| formula | space group | case | method | remark | result |
|---|---|---|---|---|---|
| Hf2NbMoN4 | P3m1 | - | r²SCAN | - | density of electronic states g(E) within roughly 0.2 eV on either side of the Fermi level 0.481 states/eV per atom |
| KCuWN2 | P-4m2 | - | PBE | - | density of electronic states g(E) within roughly 0.2 eV on either side of the Fermi level 0.584 states/eV per atom |
| Zr$_3$Nb$_3$C$_4$ | P3m1 | - | PBEsol | - | density of electronic states g(E) within roughly 0.2 eV on either side of the Fermi level 0.608 states/eV per atom |
| Ti$_2$PBr | P$\bar{6}$m2 | - | PBE | - | density of electronic states g(E) within roughly 0.2 eV on either side of the Fermi level 0.623 states/eV per atom; avg. Fermi velocity v$_F$ 2.231 10⁵ m/s |
| Cs2SnPCl | P-6m2, No. 187 | - | r²SCAN | - | density of electronic states g(E) within roughly 0.2 eV on either side of the Fermi level 0.471 states/eV per atom |
| PtNiSi | F$\bar{4}$3m | at 5 GPa | LDA | - | density of electronic states g(E) within roughly 0.2 eV on either side of the Fermi level 0.559 states/eV per atom; avg. Fermi velocity v$_F$ 7.093 10⁵ m/s |
| WNb$_3$ | R$\bar{3}$m | - | r2SCAN+rVV10 | - | density of electronic states g(E) within roughly 0.2 eV on either side of the Fermi level 1.092 states/eV per atom; avg. Fermi velocity v$_F$ 5.744 10⁵ m/s |
| CuIn$_2$ | Immm | - | LDA | doubtful: it relaxed to a cell whose proportions differ from the given one's by over 8% | density of electronic states g(E) within roughly 0.2 eV on either side of the Fermi level 0.316 states/eV per atom; avg. Fermi velocity v$_F$ 12.12 10⁵ m/s |
| PdNi$_3$Ge$_2$Si$_2$ | Pm | +2.4% biaxial strain in the (100) plane, other dimensions held | LDA | - | density of electronic states g(E) within roughly 0.2 eV on either side of the Fermi level 0.304 states/eV per atom; mean biaxial stress (tension positive) 7.702 GPa |
| VCo$_2$Ge | Fm$\bar{3}$m | on the lattice of VCo2Si | PBE | - | density of electronic states g(E) within roughly 0.2 eV on either side of the Fermi level 0.947 states/eV per atom; avg. Fermi velocity v$_F$ 1.819 10⁵ m/s; spin polarization near the Fermi level 48.37 %; largest on-site spin moment 1.023 μB |
| MnPdCo$_2$ | P4mm | - | optB88-vdW | - | density of electronic states g(E) within roughly 0.2 eV on either side of the Fermi level 1.263 states/eV per atom; spin polarization near the Fermi level -31.76 %; largest on-site spin moment 3.361 μB |
| Nb$_2$VRe | P2/m | +1% uniaxial strain along [010] | PBEsol | - | density of electronic states g(E) within roughly 0.2 eV on either side of the Fermi level 0.755 states/eV per atom; avg. Fermi velocity v$_F$ 5.008 10⁵ m/s; energy difference ΔE with respect to the unstrained lattice 1.077 meV per atom; uniaxial tensile stress (negative in compression) 2.153 GPa |